The reaction O-H* + Nb(OEt)5 → O-Nb(OEt)4* + EtOH (first ligand exchange) on hydroxylated α-Al$_2$O$_3$(0001) (15.3 bridging OH nm⁻²) (A$_{cell}$ = 1.37 nm²) was studied in r²SCAN+rVV10 (remark: charges from the smooth valence density), where its Bader charge on the reacting Nb atom in the transition state equals 2.87 e.